| crystal | system | functional | remark | high-frequency dielectric constant perpendicular to the c axis | ε∞ parallel to c |
|---|---|---|---|---|---|
| gadolinium-doped wurtzite Ga0.75Sc0.25N (4.17% of cation sites) | zero pressure, one Ga34Sc12Gd2N48 SQS | DFT-PBEsol | the same calculation in r2SCAN+rVV10 missed its lab check | 6.29 | 6.44 |